{"formula": "AlBa₄La₄N₃O₂₁Ti₇", "sg": "P1, No. 1", "case": "temperature: 1600", "xc": "PET-MAD, by classical dynamics at 300 K", "linear thermal expansion coefficient at room temperature from molecular dynamics with a universal interatomic potential [ppm/K]": 11.6}